First-principles data

formula	case	theory	remark	net s spin on the atom (in its PAW sphere) [electrons]	net p spin on the atom (in its PAW sphere) [electrons]
amorphous gallium-zinc oxide (2:1 Ga:Zn)	O atom (neighbours Ga at 1.81 Å (which has 3 O), Zn at 1.92 Å (4 O), Zn at 1.95 Å (4 O); 2.14 Å from the defect) at an O vacancy (charge +1; the missing O was bonded to 2 Ga and 1 Zn; nearest metals Ga at 1.7 Å, Ga at 1.8 Å, Zn at 2.1 Å, Zn at 3.1 Å and Ga at 3.3 Å)	LAK on r2SCAN geometries	a learned potential made the glass; this form is never the stable one in HSE06	0.008	0.084